DFT results

monoclinic ZrO2 (P21/c, monoclinic), Al–Ga complex (Al_Zr–Ga_Zr), charge -1, spin 1/2, about C1 symmetry, nucleus: Zr with 7 O at 2.05 to 2.28 Å, 3.44 Å from the atom with the most spin by r2SCAN on HSE06 geometries (remark: this charge is never the stable one; the isotropic part lacks core polarization; in a test radical the isotropic part was over 25% off the all-electron value) -> axial ⁹¹Zr hyperfine coupling b (A∥ = a + 2b) -0.29 MHz